Calculated properties

1. C10H9CdNO8 in P-1: r2SCAN with spin–orbit coupling spin splitting of the valence band 0.00 meV, spin-splitting coefficient αVB 0.00 eV Å, spin splitting of the conduction band 0.00 meV, spin-splitting parameter α of the conduction band 0.00 eV Å
2. triclinic C16H14F2N2O2 in P-1: r2SCAN with spin–orbit coupling spin splitting of the valence band 0.00 meV, spin-splitting coefficient αVB 0.00 eV Å, spin splitting of the conduction band 0.00 meV, spin-splitting parameter α of the conduction band 0.00 eV Å
3. orthorhombic SiH2Br2 in Fdd2: r2SCAN with spin–orbit coupling spin splitting of the valence band 0.00 meV, spin-splitting coefficient αVB 0.08 eV Å, spin splitting of the conduction band 16 meV
4. orthorhombic Ag3SbF8 in C222: r2SCAN with spin–orbit coupling spin splitting of the valence band 15 meV, spin splitting of the conduction band 0.00 meV
5. rhombohedral VSrLi3N3 in R-3: r2SCAN with spin–orbit coupling spin splitting of the valence band 0.00 meV, spin-splitting coefficient αVB 0.00 eV Å, spin splitting of the conduction band 0.00 meV, spin-splitting parameter α of the conduction band 0.00 eV Å
6. monoclinic GaBe2NaCl6 in C2/c: r2SCAN with spin–orbit coupling spin splitting of the valence band 0.00 meV, spin-splitting coefficient αVB 0.00 eV Å, spin splitting of the conduction band 0.00 meV, spin-splitting parameter α of the conduction band 0.00 eV Å
7. monoclinic Hf3Ca2O8 in C2/m: r2SCAN with spin–orbit coupling spin splitting of the valence band 0.00 meV, spin-splitting coefficient αVB 0.00 eV Å, spin splitting of the conduction band 0.00 meV, spin-splitting parameter α of the conduction band 0.00 eV Å
8. InPaI6 in C2/m: r2SCAN with spin–orbit coupling spin splitting of the valence band 0.00 meV, spin-splitting coefficient αVB 0.00 eV Å, spin splitting of the conduction band 0.00 meV, spin-splitting parameter α of the conduction band 0.00 eV Å